harmonic transition-state theory on optB88-vdW//rev-vdW-DF2 run on reaction N₂H₄* + F* → NH₂NH* + HF* on Ir(211) precovered with 12.8 F per nm², slab cell with a surface area of 1.09 nm² (remark: the same calculation in rev-vdW-DF2 missed its lab check on clean surfaces' barriers; the layer rearranges into a higher form than its reference, and a lower one may exist) finished: log10 of the forward reaction rate per site in s⁻¹ at unit coverages and 200 °C = 1.6, log10 of the forward reaction rate per site in s⁻¹ at unit coverages and 300 °C = 3.7, log10 of the forward reaction rate per site in s⁻¹ at unit coverages and 400 °C = 5.2